PBEsol+DMFT predicts that orthorhombic CoOBr in Pmmn has a largest lasting moment of a d shell in the paramagnet of 0.689 μB and a largest instantaneous moment of a d shell of 1.370 μB.
PBEsol+DMFT gives tetragonal NiPt5Zn4 in P4/mmm a largest lasting moment of a d shell in the paramagnet of 0.491 μB, a largest instantaneous moment of a d shell of 1.046 μB and a mass enhancement of the quasiparticles of 1.689.